Simulation summary

Q: What does DFT-r2SCAN give for a neutral H interstitial in Si8CGe7 (Cm) (32-atom cell)?
A: The density of states within about 0.4 eV of the Fermi level is 0.093 states/eV per atom.